{"compound": "CaNiO2", "space_group": "R-3m", "method": "r²SCAN+U", "net magnetic moment μ [Bohr magnetons per atom]": 0.00}
{"compound": "Ba3O2Te", "space_group": "Cmcm, no. 63", "method": "r²SCAN+rVV10", "net magnetic moment μ [Bohr magnetons per atom]": 0.00}
{"compound": "CdSiN2", "space_group": "Pna2_1, no. 33", "method": "HSE06+D3", "net magnetic moment μ [Bohr magnetons per atom]": 0.00}
{"compound": "Co3Ir2Pt", "space_group": "P3m1, no. 156", "method": "r2SCAN", "net magnetic moment μ [Bohr magnetons per atom]": 0.00}
{"compound": "BaSrLaAlO5", "space_group": "P4/nmm, no. 129", "method": "HSE06", "net magnetic moment μ [Bohr magnetons per atom]": 0.00}
{"compound": "Pr3Ru4Ge13", "space_group": "Pm-3n, no. 223", "method": "r2SCAN", "remark": "4f moments left out", "net magnetic moment μ [Bohr magnetons per atom]": 0.00}
{"compound": "Co2Sc3AlO8", "space_group": "P4332", "method": "r²SCAN+U", "remark": "the magnetic order is undecided", "net magnetic moment μ [Bohr magnetons per atom]": 0.00}
{"compound": "Sc2PdGe6", "space_group": "Cmce, no. 64", "method": "BEEF-vdW", "net magnetic moment μ [Bohr magnetons per atom]": 0.00}
{"compound": "CaPb2O2Br2", "space_group": "Pnma", "method": "r²SCAN+rVV10", "net magnetic moment μ [Bohr magnetons per atom]": 0.00}
{"compound": "TmMg2", "space_group": "Cmcm, no. 63", "method": "r2SCAN", "remark": "4f moments left out; the magnetic order is undecided", "net magnetic moment μ [Bohr magnetons per atom]": 0.11}
{"compound": "CrNbO4", "space_group": "I4_1md, no. 109", "method": "HSE06", "remark": "the magnetic order is undecided", "net magnetic moment μ [Bohr magnetons per atom]": 0.00}
{"compound": "Ag47RhS24", "space_group": "Amm2", "method": "r²SCANh", "net magnetic moment μ [Bohr magnetons per atom]": 0.00}
{"compound": "BaLa3W8Si8C4", "space_group": "P4/mmm", "method": "r2SCAN", "net magnetic moment μ [Bohr magnetons per atom]": 0.00}
{"compound": "VRh4Cd4Zn", "space_group": "Cmmm", "method": "r2SCAN", "net magnetic moment μ [Bohr magnetons per atom]": 0.00}
{"compound": "CuV2O6", "space_group": "C2/c", "method": "r²SCAN+U", "net magnetic moment μ [Bohr magnetons per atom]": 0.00}
{"compound": "CsCuSnO3", "space_group": "C2/c, no. 15", "method": "r²SCAN+rVV10", "net magnetic moment μ [Bohr magnetons per atom]": 0.00}